DFT results

- Ir (Fm-3m), interstitial P, most stable site, P next to 6 Ir: DFT (r2SCAN) vibrational energy ħω of P in the fixed host (lowest of three modes) 63 meV, vibrational energy ħω of P in the fixed host (middle of three modes) 63 meV, vibrational energy ħω of P in the fixed host (highest of three modes) 63 meV
- orthorhombic NiSi (Pnma), phosphorus interstitial defect, most stable site, P takes a site of Ni and pushes that atom out, P next to 3 Ni and 4 Si, host Ni displaced off the lattice sites: DFT (r2SCAN) vibrational energy ħω of P in the fixed host (lowest of three modes) 30 meV, vibrational energy ħω of P in the fixed host (middle of three modes) 46 meV, vibrational energy ħω of P in the fixed host (highest of three modes) 52 meV
- tetragonal TiAl (P4/mmm), P bound to the Ti vacancy, P next to 7 Ti and 5 Al, one Al atom moved from its own site to a site of Ti: DFT (r2SCAN) (remark: run without spin, though r2SCAN would give the crystal moments) vibrational energy ħω of P in the fixed host (lowest of three modes) 20 meV, vibrational energy ħω of P in the fixed host (middle of three modes) 25 meV, vibrational energy ħω of P in the fixed host (highest of three modes) 30 meV
- cubic W (Im-3m), P bound to a monovacancy, P next to 14 W: DFT (r2SCAN) vibrational energy ħω of P in the fixed host (lowest of three modes) 18 meV, vibrational energy ħω of P in the fixed host (middle of three modes) 18 meV, vibrational energy ħω of P in the fixed host (highest of three modes) 18 meV